Computed values

HfSiC2 (R3m) / PBE (remark: doubtful) / low-frequency dielectric constant: 17
Si5C3 (P-43m) / PET-OMAD-S (machine-learned potential) / G_VRH: 106.8 GPa / Young's modulus E in the Hill approximation: 261.8 GPa / C11: 259.8 GPa / C12: 109.2 GPa / C44: 134.9 GPa / Poisson's ratio (Voigt–Reuss–Hill average): 0.226